Computed values

According to r2SCAN+rVV10, Zr(NMe2)4 adsorbed on bare Co(0001) (coverage 0.68 per nm², intact) has a shortest bond length between an Zr atom of the adsorbate and an Co atom of the surface of 2.63 Å, a shortest bond length between an N atom of the adsorbate and an Co atom of the surface of 2.06 Å, a largest change in zirconium-nitrogen bond length on adsorption of 0.174 Å and a largest change in carbon-nitrogen bond length on adsorption of 0.029 Å.